clean Mo(110), reaction HfCp2Cl2 → Hf(C5H5)2Cl* + Cl* (HfCp2Cl2 = dichlorobis(cyclopentadienyl)hafnium), 1.12 nm² periodic slab, gas held at 10 Pa / transition-state theory on r2SCAN+rVV10 (remark: this method missed its lab check on sticking probabilities; an upper limit; no saddle was found; with estimated vibrations) / log10 of the reactive sticking coefficient at 250 °C 0.0
clean W(110), reaction MoCl5 → MoCl4* + Cl* at a full inhibitor layer of 1-hexene (bound by BuCHCH2 → C6H11* + ½ H2; 3.4 per nm²), 1.48 nm² periodic slab, gas held at 10 Pa / transition-state theory on r2SCAN+rVV10 (remark: not checked against measurements; from a constrained structure, not a true saddle; the inhibitors move aside, over an unknown barrier; the rate leaves out the wait in a deeper state, so may be far too fast; the top may be a constrained point on the way into the layer; with estimated vibrations) / log10 of the reactive sticking coefficient at 400 °C 0.0
clean TiN (100) facet, reaction RuCp2 → C10H9Ru* + H* (by C-H scission, on the surface's metal atoms; RuCp2 = bis(cyclopentadienyl)ruthenium) at a full inhibitor layer of trimethoxy(propyl)silane (bound by Si(nPr)(OMe)3 → SiC5H13O2* + CH3O*; 1.7 per nm²), 1.78 nm² periodic slab, gas held at 10 Pa / transition-state theory on r2SCAN+rVV10 (remark: not checked against measurements; no saddle was found; the products lie above the transition state; with estimated vibrations) / log10 of the reactive sticking coefficient at 250 °C -19.7
amorphous SiO2 with 4.1 OH per nm², reaction O-H* + Hf(NMe2)4 → O-Hf(NMe2)3* + HNMe2 (Hf(NMe2)4 = tetrakis(dimethylamido)hafnium) at a full inhibitor layer of tris(dimethylamino)(methyl)silane (bound by SiMe(NMe2)3 + H* → SiC5H15N2* + C2H7N; 1.4 per nm²), less one molecule per cell,, 1.45 nm² cell, gas at 10 Pa / transition-state theory on ωB97M-V//r2SCAN+rVV10 (remark: not checked against measurements; an upper limit; one patch of a glass that a learned potential made; the slab has a lower form; with estimated vibrations) / log10 of the reactive sticking coefficient at 250 °C 0.0
the gas-phase ligand exchange Rh(C2H4)2Cp + AlCl3 → Rh(C2H4)2Cl + AlCpCl2 / transition-state theory with Eckart tunneling on ωB97M-V//ωB97X-D3(BJ) (remark: not checked against measurements; in ωB97M-V at 300 °C it's limited by the products' separation, so only an upper bound; a lower saddle may exist) / base-10 logarithm of the high-pressure-limit probability of reaction per collision at 100 °C -18.7 / base-10 logarithm of the high-pressure-limit probability of reaction per collision at 200 °C -14.5 / base-10 logarithm of the high-pressure-limit probability of reaction per collision at 300 °C -11.7 / base-10 logarithm of the high-pressure-limit probability of reaction per collision at 400 °C -9.8
oxidative addition reaction RhH(CO)₃ + H₂ → RhH₃(CO)₃ in the gas phase / transition-state theory with Eckart tunneling on ωB97M-V//ωB97X-D3(BJ) (remark: this method missed its lab check on rates; a lower saddle may exist; overstated, as the saddle lies below the reactants; may be far slower at low pressure) / base-10 logarithm of the high-pressure-limit probability of reaction per collision at 100 °C -3.9 / base-10 logarithm of the high-pressure-limit probability of reaction per collision at 200 °C -3.8 / base-10 logarithm of the high-pressure-limit probability of reaction per collision at 300 °C -3.8 / base-10 logarithm of the high-pressure-limit probability of reaction per collision at 400 °C -3.7
pristine C54-TiSi₂(001), reaction Ru(chd)(CO)3 → C9H7O3Ru* + H* (by C-H scission; Ru(chd)(CO)3 = tricarbonyl(1,3-cyclohexadiene)ruthenium), 1.57 nm² periodic slab, gas held at 10 Pa / transition-state theory on rev-vdW-DF2//r2SCAN+rVV10 (remark: this method missed its lab check on sticking probabilities; the slab has a lower form; with estimated vibrations) / log10 of the reactive sticking coefficient at 250 °C 0.0
amorphous HfO₂ surface bearing 6.7 OH groups per nm², reaction [C5H7O2]* + Hf(OtBu)4 → OtBu* + [C5H7O2]Hf(OtBu)3* (Hf(OtBu)4 = tetrakis(tert-butoxo)hafnium) at a full inhibitor layer of acetylacetone (enol) (bound by Hacac + OH* → C5H7O2* + H2O; 3.3 per nm²), 1.19 nm² periodic slab, gas held at 10 Pa / transition-state theory on rev-vdW-DF2//r2SCAN+rVV10 (remark: not checked against measurements; a higher saddle may lie on the way; an unconfirmed saddle; one patch of a glass that a learned potential made; with estimated vibrations) / log10 of the reactive sticking coefficient at 250 °C -39.1
the gas-phase reaction HfCp2Cl2 + SiH3OSiOSiH3 → Hf(SiCl(OSiH3)2)Cp2Cl, second reactant: a molecular model of a twofold Si, which is a silylene; surface modeled: silica / transition-state theory with Eckart tunneling on ωB97M-V//ωB97X-D3(BJ) (remark: not checked against measurements; overstated, as the saddle lies below the reactants) / base-10 logarithm of the high-pressure-limit probability of reaction per collision at 100 °C -4.4 / base-10 logarithm of the high-pressure-limit probability of reaction per collision at 200 °C -4.9 / base-10 logarithm of the high-pressure-limit probability of reaction per collision at 300 °C -5.3 / base-10 logarithm of the high-pressure-limit probability of reaction per collision at 400 °C -5.5
a-Si₃N₄ with 4.3 NH₂/nm² and 4.3 NH/nm², reaction N-H* + HfCl4 → N-HfCl3* + HCl at a full inhibitor layer of butylamine (bound by BuNH2 → C4H11N*; 1.7 per nm²), 1.16 nm² periodic slab, gas held at 10 Pa / transition-state theory on ωB97M-V//r2SCAN+rVV10 (remark: not checked against measurements; its edge-sharing tetrahedra may be unusually reactive; no saddle was found; one patch of a glass that a learned potential made; the products lie above the transition state; the slab has a lower form; with estimated vibrations) / log10 of the reactive sticking coefficient at 250 °C 0.0
abstraction reaction IrH(CO)₄ + H → Ir(CO)₄ + H₂ in the gas phase / transition-state theory with Eckart tunneling on ωB97M-V//ωB97X-D3(BJ) (remark: not checked against measurements; strong spin-orbit coupling is left out) / base-10 logarithm of the high-pressure-limit probability of reaction per collision at 100 °C -2.7 / base-10 logarithm of the high-pressure-limit probability of reaction per collision at 200 °C -2.5 / base-10 logarithm of the high-pressure-limit probability of reaction per collision at 300 °C -2.3 / base-10 logarithm of the high-pressure-limit probability of reaction per collision at 400 °C -2.2
gas-phase silylation SiH2Cl2 + SiH2Cl2 → SiHCl2SiHCl2 + H2 / transition-state theory with Eckart tunneling on ωB97M-V//ωB97X-D3(BJ) (remark: not checked against measurements) / base-10 logarithm of the high-pressure-limit probability of reaction per collision at 100 °C -43.3 / base-10 logarithm of the high-pressure-limit probability of reaction per collision at 200 °C -35.3 / base-10 logarithm of the high-pressure-limit probability of reaction per collision at 300 °C -29.9 / base-10 logarithm of the high-pressure-limit probability of reaction per collision at 400 °C -26.2
gas-phase ligand exchange Ru(CH3)Cp(CO)2 + AlH3 → RuH(CH3)(CO)2 + AlH2Cp / transition-state theory with Eckart tunneling on ωB97M-V//ωB97X-D3(BJ) (remark: not checked against measurements; in ωB97M-V at 300 °C it's limited by the products' separation, so only an upper bound) / base-10 logarithm of the high-pressure-limit probability of reaction per collision at 100 °C -17.3 / base-10 logarithm of the high-pressure-limit probability of reaction per collision at 200 °C -13.0 / base-10 logarithm of the high-pressure-limit probability of reaction per collision at 300 °C -10.2 / base-10 logarithm of the high-pressure-limit probability of reaction per collision at 400 °C -8.5
clean Ru(0001), reaction RuO4 → RuO3* + O* at a full inhibitor layer of 2,2,6,6-tetramethyl-3,5-heptanedione (enol) (bound by Hthd → C11H19O2* + ½ H2; 1.9 per nm²), 1.57 nm² periodic slab, gas held at 10 Pa / transition-state theory on optB88-vdW//r2SCAN+rVV10 (remark: not checked against measurements; from a constrained structure, not a true saddle; the inhibitors move aside, over an unknown barrier; the top may be a constrained point on the way into the layer; with estimated vibrations) / log10 of the reactive sticking coefficient at 250 °C 0.0
Si(100)-(2×1), with one H on each dimer atom, carrying the product of Si-H* + RuCpEt(CO)2 → Si-RuEt(CO)2* + CpH, reaction RuEt(CO)2* + H2 → RuH(CO)2* + C2H6 (with further changes of bonds), 1.18 nm² periodic slab, gas held at 10 Pa / transition-state theory on r2SCAN+rVV10 (remark: not checked against measurements; a lower path may exist) / log10 of the reactive sticking coefficient at 250 °C -2.5
the gas-phase protolysis HfCl4 + N2H4 → Hf(NH2NH)Cl3 + HCl / transition-state theory with Eckart tunneling on ωB97M-V//ωB97X-D3(BJ) (remark: this method missed its lab check on rates) / base-10 logarithm of the high-pressure-limit probability of reaction per collision at 100 °C -6.5 / base-10 logarithm of the high-pressure-limit probability of reaction per collision at 200 °C -6.1 / base-10 logarithm of the high-pressure-limit probability of reaction per collision at 300 °C -5.8 / base-10 logarithm of the high-pressure-limit probability of reaction per collision at 400 °C -5.6
amorphous Al2O3 with 7.2 OH per nm², reaction O-H* + HfCp2Cl2 → O-Hf(C5H5)2Cl* + HCl (HfCp2Cl2 = dichlorobis(cyclopentadienyl)hafnium), 1.11 nm² cell, gas at 10 Pa / transition-state theory on ωB97M-V//r2SCAN+rVV10 (remark: r2SCAN+rVV10 missed its lab check on sticking probabilities; no saddle was found; one patch of a glass that a learned potential made; the slab has a lower form; with estimated vibrations) / log10 of the reactive sticking coefficient at 250 °C 0.0
SiH₄ + HI → SiH₃I + H₂ (gas-phase protonolysis) / transition-state theory with Eckart tunneling on ωB97M-V//ωB97X-D3(BJ) (remark: this method missed its lab check on rates) / base-10 logarithm of the high-pressure-limit probability of reaction per collision at 100 °C -25.1 / base-10 logarithm of the high-pressure-limit probability of reaction per collision at 200 °C -20.4 / base-10 logarithm of the high-pressure-limit probability of reaction per collision at 300 °C -17.2 / base-10 logarithm of the high-pressure-limit probability of reaction per collision at 400 °C -15.0
exchange reaction SiBr₄(g) + AlH₃(g) → SiHBr₃(g) + AlH₂Br(g) / transition-state theory with Eckart tunneling on ωB97M-V//ωB97X-D3(BJ) (remark: not checked against measurements; overstated, as the saddle lies below the reactants) / base-10 logarithm of the high-pressure-limit probability of reaction per collision at 100 °C -5.3 / base-10 logarithm of the high-pressure-limit probability of reaction per collision at 200 °C -5.1 / base-10 logarithm of the high-pressure-limit probability of reaction per collision at 300 °C -4.9 / base-10 logarithm of the high-pressure-limit probability of reaction per collision at 400 °C -4.8
gas-phase protolysis MoOCl4 + HN(CH3)2 → MoO(N(CH3)2)Cl3 + HCl / transition-state theory with Eckart tunneling on ωB97M-V//ωB97X-D3(BJ) (remark: this method missed its lab check on rates) / base-10 logarithm of the high-pressure-limit probability of reaction per collision at 100 °C -9.0 / base-10 logarithm of the high-pressure-limit probability of reaction per collision at 200 °C -8.3 / base-10 logarithm of the high-pressure-limit probability of reaction per collision at 300 °C -7.7 / base-10 logarithm of the high-pressure-limit probability of reaction per collision at 400 °C -7.3
InF₃ + HCOOH → In(HCOO)F₂ + HF (gas-phase protonolysis) / transition-state theory with Eckart tunneling on ωB97M-V//ωB97X-D3(BJ) (remark: this method missed its lab check on rates; in ωB97M-V at 300 °C it's limited by collisions, so only an upper bound; overstated, as the saddle lies below the reactants) / base-10 logarithm of the high-pressure-limit probability of reaction per collision at 100 °C 0.0 / base-10 logarithm of the high-pressure-limit probability of reaction per collision at 200 °C 0.0 / base-10 logarithm of the high-pressure-limit probability of reaction per collision at 300 °C 0.0 / base-10 logarithm of the high-pressure-limit probability of reaction per collision at 400 °C 0.0
the gas-phase silylation AlCl3 + SiH2Cl2 → Al(SiHCl2)Cl2 + HCl / transition-state theory with Eckart tunneling on ωB97M-V//ωB97X-D3(BJ) (remark: not checked against measurements) / base-10 logarithm of the high-pressure-limit probability of reaction per collision at 100 °C -29.1 / base-10 logarithm of the high-pressure-limit probability of reaction per collision at 200 °C -24.0 / base-10 logarithm of the high-pressure-limit probability of reaction per collision at 300 °C -20.7 / base-10 logarithm of the high-pressure-limit probability of reaction per collision at 400 °C -18.3
gas-phase reaction MoO2Br2 + Si(OH)(NH2)3 → MoO(OSi(NH2)3)(OH)Br2, second reactant: a molecular model of a silanol on nitride; surface modeled: silicon nitride / transition-state theory with Eckart tunneling on ωB97M-V//ωB97X-D3(BJ) (remark: not checked against measurements; another of the model's groups binds in the highest saddle, which may lie too low; part of the path wasn't followed, so the barrier may be higher) / base-10 logarithm of the high-pressure-limit probability of reaction per collision at 100 °C -9.0 / base-10 logarithm of the high-pressure-limit probability of reaction per collision at 200 °C -8.8 / base-10 logarithm of the high-pressure-limit probability of reaction per collision at 300 °C -8.6 / base-10 logarithm of the high-pressure-limit probability of reaction per collision at 400 °C -8.5
gas-phase reaction MoO2Br2 + HOSiH2OSiH2OH → MoO2(OSiH2OSiH2OH)Br + HBr, second reactant: a molecular model of a pair of neighbouring silanols; surface modeled: silica / transition-state theory with Eckart tunneling on ωB97M-V//ωB97X-D3(BJ) (remark: not checked against measurements; a proton relay through the neighboring OH wasn't searched, and can be far lower; another of the model's groups binds in the highest saddle, which may lie too low) / base-10 logarithm of the high-pressure-limit probability of reaction per collision at 100 °C -7.7 / base-10 logarithm of the high-pressure-limit probability of reaction per collision at 200 °C -7.7 / base-10 logarithm of the high-pressure-limit probability of reaction per collision at 300 °C -7.6 / base-10 logarithm of the high-pressure-limit probability of reaction per collision at 400 °C -7.5